Simulation summary

Compound, Space group, Functional, Remark, Result
Cu8Zn2Ge, C2/m, r2SCAN, -, elastic modulus c44 80.7 GPa; elastic modulus c55 24.2 GPa; elastic modulus c66 80.3 GPa; elastic modulus c15 -21.6 GPa; elastic modulus c25 1.4 GPa; elastic modulus c35 20.8 GPa
TiTa3Ir4, P4/mmm, r2SCAN, -, elastic modulus c11 473 GPa; elastic modulus c12 158 GPa; elastic modulus c13 214 GPa; elastic modulus c33 454 GPa; elastic modulus c44 127 GPa; elastic modulus c66 61.9 GPa
Sc3As2, Pnma, r2SCAN, -, elastic modulus c44 65.6 GPa; elastic modulus c55 61.5 GPa; elastic modulus c66 64.8 GPa
AuBi2Sb2, C2/m, r2SCAN+rVV10, -, elastic modulus c44 51.0 GPa; elastic modulus c55 19.9 GPa; elastic modulus c66 12.1 GPa; elastic modulus c15 -23.7 GPa; elastic modulus c25 15.6 GPa; elastic modulus c35 11.0 GPa
Ni2CoSbO6, P1, r2SCAN+U, -, elastic modulus c45 -2.9 GPa; elastic modulus c46 7.5 GPa; elastic modulus c56 0.7 GPa
BiFeF6, R-3, r2SCAN+U, -, elastic modulus c15 -10.5 GPa
PtTe2, Cmcm, r2SCAN+rVV10, -, elastic modulus c11 181 GPa; elastic modulus c12 58.5 GPa; elastic modulus c13 26.3 GPa; elastic modulus c22 77.3 GPa; elastic modulus c23 26.0 GPa; elastic modulus c33 179 GPa
Si, Cm, r2SCAN, -, elastic modulus c46 1.2 GPa
Ba2MnGaTe5, Cmc21, r2SCAN+rVV10, -, elastic modulus c44 8.7 GPa; elastic modulus c55 24.3 GPa; elastic modulus c66 17.1 GPa
ZrO2, Pca21, r2SCAN, -, elastic modulus c11 354 GPa; elastic modulus c12 136 GPa; elastic modulus c13 103 GPa; elastic modulus c22 387 GPa; elastic modulus c23 126 GPa; elastic modulus c33 380 GPa
Sr3In4Sn4, Immm, r2SCAN, elastically unstable, elastic modulus c11 52.3 GPa; elastic modulus c12 39.6 GPa; elastic modulus c13 27.9 GPa; elastic modulus c22 44.6 GPa; elastic modulus c23 28.6 GPa; elastic modulus c33 59.3 GPa
ScPd5In4, P4/mmm, r2SCAN, -, elastic modulus c11 150 GPa; elastic modulus c12 121 GPa; elastic modulus c13 116 GPa; elastic modulus c33 159 GPa; elastic modulus c44 54.8 GPa; elastic modulus c66 62.5 GPa
Pd7Ge2Bi, I4/mmm, r2SCAN, -, elastic modulus c11 193 GPa; elastic modulus c12 139 GPa; elastic modulus c13 115 GPa; elastic modulus c33 197 GPa; elastic modulus c44 39.6 GPa; elastic modulus c66 67.8 GPa
Ge2AsTe6, C2/c, r2SCAN+rVV10, -, elastic modulus c46 0.6 GPa
BaMgAu2Ga, I-4m2, r2SCAN, -, elastic modulus c11 70.8 GPa; elastic modulus c12 54.3 GPa; elastic modulus c13 47.1 GPa; elastic modulus c33 66.3 GPa; elastic modulus c44 26.2 GPa; elastic modulus c66 11.1 GPa
Ca3Zr2NbN6, C2/m, r2SCAN, -, elastic modulus c46 7.7 GPa